Computed values

Calculations on a neutral Pt monovacancy (site 5 of 5) in tetragonal Sn$_3$Pt$_{12}$Sc (space group P4/mmm) (32-atom cell, from the pure elements) with HSE06 hybrid DFT (remark: doubtful: it includes the strain energy of another functional's geometry) yield an E$_{form}$ of 0.94 eV.